Compound & Space group & Functional & Remark & Result \\
\hline
Cs2MgPdBr6 & No. 225 & r2SCAN & - & mass density 4.68 g/cc; energy relative to the most stable decomposition products 74 meV per atom; E_coh per atom 2.94 eV/atom \\
Ba2HgGe & No. 225 & r2SCAN & - & E_form -0.6 eV/atom \\
Li2ZnSiS4 & Pc & r2SCAN & - & mass density 2.52 g/cc; energy relative to the most stable decomposition products -26 meV per atom; E_coh per atom 3.82 eV/atom \\
Ca2SiO4 & No. 164 & r2SCAN & - & calculated min. direct gap 4.45 eV \\
LaMnAgGe2 & No. 119 & r2SCAN & - & atomic volume 20 Å^3/atom \\
TaTe3 & P63/mcm & r2SCAN+rVV10 & - & E_form -0.2 eV/atom \\
Rb3Bi2Br9 & No. 1 & r2SCAN+rVV10 & - & E_form -1.3 eV/atom \\
LuAgF4 & P21/m & HSE06 & - & calculated min. direct gap 4.42 eV; mass density 7.61 g/cc; energy relative to the most stable decomposition products 21 meV per atom \\
RbGa25Ge23Te24 & No. 146 & r2SCAN+rVV10 & - & calculated band gap 1.0 eV \\
Mn2F7 & C2 & r2SCAN+U & the magnetic order is undecided & maximum local moment m_max 3.28 Bohr magnetons; magnetic polarization J 0.11 T; energy change from FM to the most stable non-FM ordering 0.0 meV per magnetic atom \\
Ba2TaMoO6 & No. 164 & r2SCAN & - & mass density 7.52 g/cc; energy relative to the most stable decomposition products 47 meV per atom; E_coh per atom 6.41 eV/atom \\
V3Ni3Sb2Te & No. 156 & r2SCAN & - & magnetization M 0.8 μ_B/atom \\